| crystal | space group | case | method | remark | result |
|---|---|---|---|---|---|
| orthorhombic TaTi₃Ge₂Si₆ | C222, orthorhombic | neutral Ge vacancy (VGe), 24-atom simulation cell | vdW-DF-cx | - | density of states within about 0.4 eV of the Fermi energy 0.441 states/eV per atom |
| rhombohedral NbV₆ | R-3, rhombohedral | - | r2SCAN+SOC | - | density of states within about 0.4 eV of the Fermi energy 1.490 states/eV per atom |
| trigonal Co₄WTa | P-3m1, trigonal | - | r2SCAN | - | density of states within about 0.4 eV of the Fermi energy 1.383 states/eV per atom |
| hexagonal ordered TiPdIn₀.₅Ga₀.₅ | P-6m2, hexagonal | Ti-site Mn (MnTi), 1 out of 12 | MS1 | - | density of states within about 0.4 eV of the Fermi energy 0.589 states/eV per atom; spin polarisation near the Fermi level -1.68 %; M_tot per cell 3.943 μB; largest local magnetic moment (spin contribution) 3.991 μB |
| cubic AlRh₇ | Fm-3m, cubic | Rh-site Au (AuRh) (next to 2 Al and 10 Rh), 1 out of 28 | r2SCAN+SOC | - | density of states within about 0.4 eV of the Fermi energy 0.950 states/eV per atom |
| A15 CoV₃ | - | - | BEEF-vdW | - | density of states within about 0.4 eV of the Fermi energy 1.121 states/eV per atom |
| trigonal Al₄La₃Si₆ | P-3m1, trigonal | neutral Al vacancy (VAl) (site 1 of 2), 52-atom simulation cell | HSE06 | - | density of states within about 0.4 eV of the Fermi energy 0.232 states/eV per atom |
| tetragonal Pt₂Ge | I4/mmm, tetragonal | Ge-site Bi (BiGe), 1 out of 8 | r2SCAN+SOC | - | density of states within about 0.4 eV of the Fermi energy 0.281 states/eV per atom |
| cubic In₂Zn | Fm-3m, cubic | neutral O interstitial defect (Oᵢ), 24-atom simulation cell | LDA | doubtful | density of states within about 0.4 eV of the Fermi energy 0.342 states/eV per atom |
| Sc4NiCu2Ga | R-3m | neutral Ni-on-Ga antisite, 32-atom cell | AM05 | - | density of states within about 0.4 eV of the Fermi energy 0.751 states/eV per atom |
| trigonal ordered Sn₀.₂₅Si₀.₇₅ | P3m1, trigonal | neutral Sn vacancy (VSn) (site 1 of 3), 36-atom simulation cell | r2SCAN | - | density of states within about 0.4 eV of the Fermi energy 0.193 states/eV per atom |
| rhombohedral MoVTi₆C₄ | R3m, rhombohedral | - | LDA | - | density of states within about 0.4 eV of the Fermi energy 0.776 states/eV per atom |